Calculated properties

1. amorphous HfO2 with 6.7 F per nm², C atom (bonded to H and 2 C) of intact adsorbed hexafluoroacetylacetone (enol), coverage 0.84 per nm²: r2SCAN ΔSCF on r2SCAN+rVV10 geometries (remark: its lab check passed, but had no case like this; one small patch, and a learned potential made the glass; the surface is metastable, as it has a lower form; a bond of the surface opens) C 1s core-level binding energy (CLBE, from the surface's pre-adsorption vacuum level, aligned to one measured peak) 290.44 eV
2. p(2×2)-reconstructed Ge(100) slab (initially adsorbate-free, tilted dimers) with HCl added at an areal density of 3.1 nm⁻², recoil ejection of GeCl from the surface, kick along the outward normal to the group GeCl as a whole, which has 3 Ge-Ge bonds to the surface and whose Ge lies 2.03 Å below the highest atom, 1.28 nm² cell at 0 K: DFT-r2SCAN mean length of the Ge-Ge bonds anchoring it to the surface, before the kick 2.48 Å, d(Ge-Cl) within the group, prior to the kick 2.19 Å, group Bader charge q_Bader before recoil -0.08 e
3. vacancy on the Ga site near the interface of Al2SiO5 and GaN (0001), 6.1 Å into the GaN from interface 1, the Ga face, (0001), of GaN against Al2SiO5, at a site bonded to 4 N: DFT-r2SCAN (remark: one site in one model; the defect moves or rebonds away from this site; a broken-symmetry spin state; the same calculation in HSE06 missed its lab check) U_eff (q = +1) 0.06 eV
4. aluminum arsenide (AlAs) (F-43m), in biaxial tension in (100), equal strains in the plane, free along its normal: DFT-r2SCAN normal stress σ along the in-plane [010] direction at the highest point of the stress-strain curve (σ > 0 in tension) 14.7 GPa, tension-positive in-plane direct stress at right angles to [010] at the highest stress reached 14.7 GPa, min. Al-As distance at max. stress (neighbors defined at zero strain) 2.66 Å, maximum Al–As bond length at peak stress (bonds as defined in the unstrained crystal) 2.66 Å
5. amorphous In-Ga-Zn oxide (In:Ga:Zn = 2:1:2), O atom (bonded to 1 In and 2 Ga at 1.86 to 2.08 Å), defect-free, quenched sample 6: HSE06 on r2SCAN geometries (remark: such values missed their lab check; a learned potential made the glass) ¹⁷O quadrupole coupling C_Q (eQV_zz/h) 5.81 MHz
6. titanium disilicide (TiSi2) (Cmcm), C49 structure, axes a < c < b, in tension along [100], other stresses relaxed: DFT-r2SCAN (remark: this method missed its lab check; in r2SCAN an instability sets in before the peak) ideal tensile strength (first maximum of the true stress) 24.3 GPa, normalised ideal strength σid/E 0.098
7. amorphous gallium-zinc oxide (2:1 Ga:Zn), O atom (of a hydroxyl; neighbours Ga at 1.86 Å (which has 3 O), Zn at 2.05 Å (4 O); H at 1.005 Å; 1.01 Å from the defect) at an O vacancy holding two H (charge +2; as one H on metal and a hydroxyl; the missing O was bonded to 2 Ga and 2 Zn; nearest metals Ga at 1.7 Å, Ga at 2.3 Å, Zn at 2.4 Å, Zn at 2.5 Å and Ga at 3.5 Å): LAK on r2SCAN geometries (remark: such values missed their lab check; a learned potential made the glass) ¹⁷O quadrupole coupling C_Q (eQV_zz/h) 4.40 MHz, electric-field-gradient (EFG) asymmetry η 0.84
8. zincblende boron nitride, Si interstitial defect, in the lowest form on its migration path: DFT-HSE06 (remark: not checked against measurements) lowest principal value of the force dipole tensor at defect charge q = 0 (positive when it dilates the crystal) 26.3 eV, second-largest principal component of the elastic dipole tensor for charge state 0 (positive if the defect expands the lattice) 39.7 eV, maximum eigenvalue of the elastic dipole tensor Pij for q = 0 (positive = expansive) 67.7 eV
9. HfO2-on-SiO2 dielectric stack on the (001) surface of silicon, O atom (bonded to 1 Si at 1.62 Å and 1 Sb at 2.01 Å with an angle of 148°; bonded to the added Sb; 0.1 Å into the amorphous SiO2 from the Si/SiO2 interface at the channel's upper face) at a Si dangling bond (backed by two Si and one O) with Sb in place of the Si (charge 0; 0.3 Å into the Si from the Si/SiO2 interface at the channel's upper face) in a stack: PBEsol ΔSCF on HSE06 geometries (remark: atoms' shifts narrowly missed their lab check; one small model of the interface) ΔEB(O 1s) relative to the same atom in the defect-free system -0.86 eV, contribution of initial-state effects to the oxygen 1s XPS shift compared with the same atom without the defect -0.45 eV, final-state contribution to the O 1s core-level shift relative to the same atom without the defect -0.41 eV
10. vacuum-separated Hf0.5Zr0.5O2 (001) slab containing 6 cation planes and constructed from the non-centrosymmetric orthorhombic structure (space group Pca2_1), polar axis c, Hf and Zr in alternate planes, with 1 HF taken up on each face per 26 Å² cell, faces named by its polarization as cut: r2SCAN on r2SCAN+rVV10 geometries (remark: not checked against measurements; the film left that phase as it relaxed, and what it became depends on the search; sensitive to the arrangement of H) electron potential energy in vacuum outside the positive polar surface minus that outside the negative one -0.36 eV
11. tetragonal perovskite PTO, Li interstitial defect: DD-RSH-CAM + a hydrogenic model with r2SCAN's band mass (remark: a lower state may be missing; this method missed its lab check) (+/0) donor level above the valence band 3.85 eV, (+/0) donor level below the conduction band 0.01 eV
12. Cr at the coincidence-site interface formed by joining Cu(111) to Ru(0001), substituting on the most open Cu site, one solute atom per 0.72 nm², matched at 13:12 surface cells, rotated by 16.1°, Ru strained by -2.7% and -2.7%: DFT-r2SCAN (remark: not checked against measurements; an idealized interface, with no sites tried inside the Ru) segregation energy relative to a substitutional site in bulk Cu (negative = favorable segregation) -0.27 eV
13. α-quartz silica (P3_221), Al-F pair (Al_Si–F_i), net spin 1 μB at charge -1 and 0 μB at charge -2: DD-r2SCAN (remark: it has rearranged away from the named sites; the pair isn't bound at some charges; one vibration describes it poorly; such values missed their lab check) Huang–Rhys S of the final charge state -1 after a vertical transition at the geometry of charge state -2 80, effective phonon frequency ħΩ for charge state -1 in the -1/-2 configuration coordinate diagram 19 meV, Huang–Rhys S of the final charge state -2 after a vertical transition at the geometry of charge state -1 84, effective phonon frequency ħΩ for charge state -2 in the -1/-2 configuration coordinate diagram 22 meV, luminescence band width at 0 K for capture of an electron by the defect with charge -1 0.55 eV, photoluminescence linewidth at 0 K for recombination of a valence-band hole with the defect in charge state -2 0.54 eV
14. gas-phase ligand-exchange reaction ReF6 + AlH3 → ReHF5 + AlH2F: ωB97X-D3(BJ) transition-state entropy at 298 K and 1 bar (relative to the separated reactants, doublet path, step 1 of 2) -147.6 J/(mol K), zero-point contribution to the transition-state enthalpy (relative to the separated reactants, doublet path, step 1 of 2) 11.9 kJ/mol
15. homogeneous gas-phase protolytic reaction between TaBr4Cl and HCl producing TaBr3Cl2 and HBr: transition-state theory with Eckart tunneling on r2SCAN-D4//ωB97X-D3(BJ) (remark: the same calculation in ωB97M-V missed its lab check on rates) log₁₀ of the second-order rate constant (cm³ molecule⁻¹ s⁻¹) in the infinite-pressure limit at 100 °C -14.1, log₁₀ of the second-order rate constant (cm³ molecule⁻¹ s⁻¹) in the infinite-pressure limit at 200 °C -13.9, log₁₀ of the second-order rate constant (cm³ molecule⁻¹ s⁻¹) in the infinite-pressure limit at 300 °C -13.7, log₁₀ of the second-order rate constant (cm³ molecule⁻¹ s⁻¹) in the infinite-pressure limit at 400 °C -13.5
16. gaseous RhI(CO)2, name: dicarbonyliodorhodium: G0W0@ωB97X-D3(BJ)//ωB97X-D3(BJ) (remark: not checked against measurements) electron binding energy of occupied level 13, numbered downward from the highest with degenerate levels taken together 20.5 eV, electron binding energy of occupied level 14, numbered downward from the highest with degenerate levels taken together 35.8 eV
17. Cu interstitial at the (11-21) twin boundary in WC-type TaN, one solute atom per 0.66 nm²: DFT-PBEsol (remark: not checked against measurements) change in Griffith work of interfacial separation per solute atom (Rice-Wang, negative if embrittling), solute at the energetically preferred site on either fracture surface -3.76 eV
18. the reaction Hf(HCl)(NH2)Cl* → Hf(NH2)Cl* + HCl* on Hf/N-terminated HfN(100): harmonic transition-state theory on r2SCAN+rVV10//rev-vdW-DF2 (remark: the same calculation in rev-vdW-DF2 missed its lab check on barriers; freeing the products takes more than this barrier; a reactant or product has no intact minimum; further bonds break past the saddle) log10(k1/s⁻¹), forward step, T = 200 °C 10.3, log10(k1/s⁻¹), forward step, T = 300 °C 10.7, log10(k1/s⁻¹), forward step, T = 400 °C 11.0
19. additional W atom in phosphosilicate glass (PSG) containing one P atom for every eight Si atoms, charge +3, mean over cells' lowest sites: DFT-r2SCAN (remark: this method missed its lab check; the glass is a bond-switching model) d_min(W–X), X = any neighbouring atom 1.87 Å
20. AlN (P63mc), ordered alloy with C on 1 of 8 Al sites, wurtzite structure, neutral Al7CN8 cell of symmetry Cm, in tension along [0001], other stresses relaxed: DFT-PBEsol (remark: the cell distorts with no load, and only one orientation of that was followed) true axial stress σt under 1% tensile strain 2.81 GPa, true axial stress σt under 2.5% tensile strain 7.24 GPa, true axial stress σt under 5% tensile strain 14.8 GPa, true axial stress σt under 7.5% tensile strain 22.0 GPa, true axial stress σt under 8.8% tensile strain 25.0 GPa, true axial stress σt under 10% tensile strain 27.5 GPa
21. gas-phase ligand-exchange reaction MoH3Cl + SiH4 → MoH4 + SiH3Cl: CCSD(T)//ωB97X-D3(BJ) (remark: not checked against measurements) enthalpy of reaction at 298 K 77.4 kJ/mol
22. rock-salt TaC (Fm-3m), Ni migration by the vacancy mechanism, path: the lowest for long-range travel, on Ta's site, paired with a vacancy of Ta: DFT-r2SCAN (remark: a rival form or path lies close; not checked against measurements) migration volume ΔVm = ∂Em/∂P 6.4 Å^3, dE_m/dε for in-plane biaxial strain, (001) plane (ε > 0 in tension, min. over orientations) -310 meV/%, rate of change of the diffusion barrier with equibiaxial tensile strain in the (001) plane, highest value over orientations -155 meV/%, minimum strain derivative of the migration barrier over orientations, uniaxial stress along [100] (tensile strain positive) -150 meV/%, upper limit over orientations of the slope of hopping barrier versus tensile strain, uniaxial loading along [100] -19 meV/%
23. fluorite calcium fluoride, O-Y pair (O_F–Y_Ca), charge 0, atom: Ca with 1 O at 2.30 Å and 7 F at 2.36 to 2.43 Å, 2.3 Å from the defect: DFT-r2SCAN QTAIM atomic charge of Ca in the ground state 1.67 e, change in Ca Bader charge relative to the perfect crystal -0.02 e
24. gaseous ZnCl(OH), name: chloro(hydroxo)zinc: binary-encounter-Bethe (BEB) theory on G0W0 levels//ωB97X-D3(BJ) (remark: this method missed its lab check) maximum total electron-impact ionization cross section 8.11 Å²
25. amorphous indium-gallium oxide (2:1 In:Ga), In atom (with a share of the trapped electrons; neighbours O at 2.15, 2.28, 2.38 and 2.41 Å; nearest metal In at 3.02 Å; 3.02 Å from the defect) at interstitial H (charge -1; as a hydroxyl; nearest metals In at 2.8 Å, In at 2.8 Å, In at 3.0 Å, In at 3.0 Å and In at 3.2 Å): LAK on r2SCAN geometries (remark: such values missed their lab check, which had only other elements; a learned potential made the glass; metals trap two of the electrons, and in HSE06 such forms are almost never as stable as charge +1; includes a lasting rearrangement of the glass) ¹¹⁵In NQCC (C_Q) -366 MHz, electric-field-gradient (EFG) asymmetry η 0.27
26. bare Mo(110), band of the rock of CH3 bonded to C (mixed with the wag of CH2 bonded to C and Zn; the 4th highest in wavenumber of 5 such; 2 modes per cell) at the reacting site after the step ZnEt2 → ZnEt* + Et*, 1.1 nm² cell: DFT-PBEsol (remark: such values missed their lab check in r2SCAN+rVV10; the product may have lower forms) mean harmonic wavenumber weighted by IR intensity 902 1/cm
27. sphalerite zinc telluride, Ni replacing Zn, in its lowest form at each charge: DFT-r2SCAN (remark: not checked against measurements) relaxation volume (charge state -1, electron reservoir at the VBM) -10.1 Å^3, relaxation volume at charge -1, Fermi level at the bottom of the conduction band -26.2 Å^3, formation energy shift per percent of tensile biaxial (001) strain, q = -1, at EF = EV 29 meV/%, minimum ∂E_form/∂ε over orientations, uniaxial tension along [110] with lateral relaxation, charge state -1, Fermi level at Ev 6 meV/%, max. dE_f/dε over orientations (uniaxial stress ∥ [110], tensile ε > 0, q = -1, EF = E_VBM) 22 meV/%
28. Ni substitution at Mo paired with a neighbouring H adatom, free-standing 2D 2H-MoS2: rev-vdW-DF2 (remark: a lower bound, as the guest's own compounds aren't counted; not checked against measurements) formation energy when neutral (Mo-rich, with Ni from fcc Ni and H from H2 gas) 4.02 eV, formation energy when neutral (S-rich, with Ni from fcc Ni and H from H2 gas) 1.35 eV
29. BSG (Si30B8O72, B:Si = 4:15), reaction Si-O + HCl → Si-Cl + H-O of one molecule with one Si-O bond, at one 1.61 Å bond picked as typical, with the attacked Si bonded to 4 O, and the leaving O to 2 Si at an angle of 144° to the bond: r2SCAN on r2SCAN+rVV10 geometries (remark: barely checked against measurements; the glass is a bond-switching model; probably about 0.2 eV too low, to judge by coupled cluster on molecules) ETS (vs. free gas + empty glass) 1.79 eV, ΔE‡ relative to the molecule's lowest minimum beside the bond 1.98 eV
30. amorphous-phase In2O3, O atom (bonded to 4 In; 3.06 Å from the defect) at an O vacancy (charge +2; the missing O was bonded to 3 In; nearest metals In at 2.3 Å, In at 2.3 Å, In at 2.6 Å, In at 3.0 Å and In at 3.5 Å): LAK on r2SCAN geometries (remark: such values missed their lab check; a learned potential made the glass; includes a lasting rearrangement of the glass) ¹⁷O quadrupole coupling C_Q (eQV_zz/h) 1.85 MHz
31. quartz-type germania, Mg replacing Ge, net spin 1 μB at charge +1 and 0 μB at charge 0: DFT-r2SCAN (remark: it has rearranged away from the named sites; the same atoms are lower as another defect; such values missed their lab check) energy released on relaxing charge state +1 from the equilibrium geometry of charge state 0 to its own 0.72 eV, Huang–Rhys S of the final charge state +1 after a vertical transition at the geometry of charge state 0 21, effective phonon frequency ħΩ for charge state +1 in the +1/0 configuration coordinate diagram 23 meV, energy released on relaxing charge state 0 from the equilibrium geometry of charge state +1 to its own 0.86 eV, Huang–Rhys S of the final charge state 0 after a vertical transition at the geometry of charge state +1 26, effective phonon frequency ħΩ for charge state 0 in the +1/0 configuration coordinate diagram 24 meV
32. heavily carbon-doped BAs (F-43m, 2.3×10²¹ dopant atoms/cm³ on 6.25% of the arsenic sites), periodic array of neutral dopants, at the undoped r2SCAN lattice, no spin-orbit coupling: LAK on r2SCAN geometries (remark: the same calculation in HSE06 missed its lab check) optical mass m_opt of the pristine host in the rigid-band approximation (RBA) at equivalent hole doping 0.388 m0, unscreened ħω_p (undoped host, rigid bands, same hole concentration) 2.85 eV